First-principles data

According to r2SCAN meta-GGA, PbOsO3 [Fd-3m] has a field gradient Vzz (Os) of -10.7 ×10²¹ V/m², a field gradient's asymmetry (Os) of 0.62, a quadrupole coupling size (Os) of 222 MHz and a highest NQR line (Os) of 118 MHz.

At the r2SCAN meta-GGA level, CrMnRuGe [I-4m2, tetragonal] shows a nearest neighbours (Cr–Ge) of 2.66 Å and a nearest neighbours (Mn–Ru) of 2.66 Å.

According to r²SCAN+U, AgFe(SeO$_4$)$_2$ [C2/m, monoclinic] (temperature: 300 K) has a median lifetime (heat carriers along the best direction) of 0.99 ps.

At the HSE06 + spin-orbit coupling level, SiAs$_4$Te$_7$ [P-3m1, trigonal] shows a undoped Seebeck coefficient with scattering by density of states (600 K) of -138 μV/K and a undoped Seebeck coefficient with scattering by density of states (900 K) of -97 μV/K.

At the r²SCAN with HSE06 band edges level, a germanium self-interstitial in alpha-cristobalite germanium oxide [P4$_1$2$_1$2, tetragonal] (growth conditions giving the lowest defect formation energy) shows a formation energy with Fermi level in mid gap of 0.80 eV.

At the r2SCAN meta-GGA level, Sr$_2$GaIrO$_6$ [P2$_1$/c, monoclinic] shows a field gradient Vzz (Ir) of 21.6 ×10²¹ V/m², a field gradient's asymmetry (Ir) of 0.27, a quadrupole coupling size (Ir) of 426 MHz and a highest NQR line (Ir) of 216 MHz.

According to r²SCAN + spin-orbit coupling, Zr$_6$Co$_5$Rh [Cmmm, orthorhombic] has a magnetic anisotropy constant of 0.0023 MJ/m³ and a magnetic anisotropy energy of 0.0006 meV per magnetic atom.

According to r²SCAN + spin-orbit coupling, Fe$_3$CoRh$_{12}$ [P4/mmm, tetragonal] has a magnetic anisotropy constant of -0.69 MJ/m³ and a magnetic anisotropy energy of -0.23 meV per magnetic atom.

According to r²SCAN+rVV10, the 197Au Mössbauer spectrum of BaSrAu2As2 [P-3m1] has a quadrupole splitting (Au) of 4.97 mm/s, a field gradient Vzz (Au) of 46.9 ×10²¹ V/m² and a field gradient's asymmetry (Au) of 0.00.

At the r²SCAN+rVV10 level, the 197Au Mössbauer spectrum of AuAsSe [Cm] shows a quadrupole splitting (Au) of 3.37 mm/s, a field gradient Vzz (Au) of 31.7 ×10²¹ V/m² and a field gradient's asymmetry (Au) of 0.08.

At the r2SCAN meta-GGA level, TaV$_4$Sb$_4$ [I4/m, tetragonal] shows a Curie Weiss temperature of -280 K.

At the r²SCAN+rVV10 level, La$_3$TaO$_7$(001) grown on La$_2$Hf$_2$O$_7$(110) shows an interface dipole of -0.54 eV.

At the r²SCAN + spin-orbit coupling level, ZrMn$_3$Pt$_{12}$ [P4/mmm, tetragonal] shows an orbital moments (spins along c, Zr) of 0.008 μB and an orbital moments (spins along a, Zr) of 0.009 μB.

According to r²SCAN + spin-orbit coupling, MnCu$_4$Al [Cmmm, orthorhombic] has an orbital moments (spins along b, Mn) of 0.013 μB and an orbital moments (spins along c, Mn) of 0.009 μB.

According to r2SCAN meta-GGA, the 189Os nuclear gamma resonance (NGR) spectrum of Ca$_2$OsO$_6$ [P4$_2$/mnm, tetragonal] has a quadrupole coupling (Os) of -3.80 mm/s, a field gradient Vzz (Os) of -5.34 ×10²¹ V/m² and a field gradient's asymmetry (Os) of 0.50.

According to r2SCAN meta-GGA, ScTaSi2O8 [I-4m2] has an electron polaron mass of 6.5 m_e and a hole polaron mass of 7.8 m_e.

According to r2SCAN meta-GGA, VInSn$_4$ [P4/mcc, tetragonal] has an elastic constant (C11) of 102 GPa and an elastic constant (C12) of 15.3 GPa.

According to HSE06 + spin-orbit coupling, tetragonal palladium monoxide has a undoped conductivity over relaxation time (a, 600 K) of 0.0014 ×10¹⁸ per Ω m s, a undoped conductivity over relaxation time (a, 900 K) of 0.042 ×10¹⁸ per Ω m s, a undoped conductivity over relaxation time (c, 600 K) of 0.0014 ×10¹⁸ per Ω m s and a undoped conductivity over relaxation time (c, 900 K) of 0.041 ×10¹⁸ per Ω m s.

According to r²SCAN with HSE06 band edges, a chlorine dopant on an oxygen site in CaCu$_2$O$_4$ [I4$_1$/a, tetragonal] (in equilibrium with the competing phases the host would decompose into) (remark: further charges may be stable) has a formation energy with Fermi level at valence band top (charge +1) of 0.56 eV.

According to r2SCAN meta-GGA, the 197Au nuclear gamma resonance (NGR) spectrum of SrAg$_2$AuIn [Imm2, orthorhombic] has a quadrupole splitting (Au) of -2.14 mm/s, a field gradient Vzz (Au) of -19.5 ×10²¹ V/m² and a field gradient's asymmetry (Au) of 0.45.

According to r2SCAN meta-GGA, the 197Au Mössbauer spectrum of LaAu2Sn [P63/mmc] has a quadrupole splitting (Au) of -0.08 mm/s, a field gradient Vzz (Au) of -0.76 ×10²¹ V/m² and a field gradient's asymmetry (Au) of 0.00.

According to r²SCAN + spin-orbit coupling, Mg$_2$In$_3$CrS$_8$ [R-3m, rhombohedral] has an orbital moments (spins along a, Cr) of -0.018 μB.

According to r2SCAN meta-GGA, the 197Au Mössbauer spectrum of Pd6AuSb2 [C2/m] has a quadrupole splitting (Au) of 1.18 mm/s, a field gradient Vzz (Au) of 9.92 ×10²¹ V/m² and a field gradient's asymmetry (Au) of 0.88.

At the r2SCAN meta-GGA level, the 193Ir nuclear gamma resonance (NGR) spectrum of Ru$_4$IrGa$_5$ [P4/mmm, tetragonal] shows a quadrupole splitting (Ir) of -0.79 mm/s, a field gradient Vzz (Ir) of -5.14 ×10²¹ V/m² and a field gradient's asymmetry (Ir) of 0.00.